Task: estimate the DFT-HSE06 result for RbCuC2 in P4/mmm.
Answer: E_onset (α = 10 μm⁻¹) 3.254 eV, optical reflectivity at a wavelength of 589 nm 10.72 %, n(589 nm) 1.974, imaginary part of the refractive index at 589 nm 0.000, n(193 nm) 1.221 and imaginary part of the refractive index at 193 nm 0.434

Q: What does MACE-MPA-0 (machine-learned potential) give for Ga8La2MgCa in P-4m2 (1/1 superlattice)?
A: The V/N is 21.0 Å³ per atom.

Task: estimate the MACE-MPA-0 (machine-learned potential) result for Y4PTeSe2 in P2/m.
Answer: Debye temperature from elastic constants 300.1 K

Task: estimate the PET-OMAD-S+D3(BJ) (machine-learned potential) result for Li4SiGeTe6 in Pmm2 (2/2 superlattice).
Answer: V/N 27.4 Å³ per atom